Simulation summary

SrCuPtGe2 [I-4m2], (100) surface, 12.9 Å thick layer / HISS / DOS within ~0.2 eV of E_F 0.322 states/eV per atom
Ti5TaIn4 [P4/mmm], (101) surface, 11.7 Å thick layer / r2SCAN / DOS within ~0.2 eV of E_F 1.024 states/eV per atom
scandium digermanide (ScGe2) [Cmcm], (100) surface, 3.9 Å thick layer / optB86b-vdW / DOS within ~0.2 eV of E_F 0.933 states/eV per atom
Ru3CoNiAl5 [P4mm] / PBEsol / DOS within ~0.2 eV of E_F 0.568 states/eV per atom / shear modulus (VRH average) 112.5 GPa / E_VRH 284.6 GPa / elastic stiffness c11 313.9 GPa / elastic stiffness c12 143.6 GPa / elastic stiffness c13 140.0 GPa
Co5Ga6 [Immm], (001) surface, 18.0 Å film / PBEsol / DOS within ~0.2 eV of E_F 0.557 states/eV per atom
Sc2HfP2 [P4/mbm], (101) surface, 12.7 Å film / PBEsol / DOS within ~0.2 eV of E_F 0.836 states/eV per atom
Pu3Ga [Pm-3m], (111) surface, 7.7 Å thick layer / r2SCAN (remark: not the ground state) / DOS within ~0.2 eV of E_F 1.411 states/eV per atom / spin polarisation in the vicinity of the Fermi level 67.98 % / largest on-site spin moment 5.688 μ_B
IrAl2 [P-62m], (10-10) surface, 6.1 Å thick layer / r²SCAN+SOC (remark: doubtful) / DOS within ~0.2 eV of E_F 0.439 states/eV per atom
Pd5AuIn6 [P2/m], (001) surface, 14.0 Å thick layer / HSE06 / DOS within ~0.2 eV of E_F 0.275 states/eV per atom
Mn2Pd3 [I4/mmm], (001) surface, 15.5 Å thick layer / LDA (remark: not the ground state) / DOS within ~0.2 eV of E_F 0.557 states/eV per atom / spin polarisation in the vicinity of the Fermi level -25.46 % / largest on-site spin moment 3.773 μ_B
In2Ga2PSb3 [R-3m] / HSE06 / DOS within ~0.2 eV of E_F 0.446 states/eV per atom
Ta4WC5, (100) thin film, parent-cubic {211} orientation, with a thickness of about 14 Å / r2SCAN / DOS within ~0.2 eV of E_F 0.412 states/eV per atom
BaPt2Zn2 [I4/mmm], (100) surface, 6.5 Å thick layer / AM05 (remark: doubtful) / DOS within ~0.2 eV of E_F 0.323 states/eV per atom
CoNiCu4 [Cm] / LDA / DOS within ~0.2 eV of E_F 0.845 states/eV per atom / spin polarisation in the vicinity of the Fermi level -51.53 % / largest on-site spin moment 1.386 μ_B
BaCo2N2 [I4/mcm] / HISS+SOC / DOS within ~0.2 eV of E_F 0.068 states/eV per atom
Sc4AsS3 [I4/mmm], (100) surface, 7.8 Å thick layer / PBEsol (remark: doubtful) / DOS within ~0.2 eV of E_F 0.472 states/eV per atom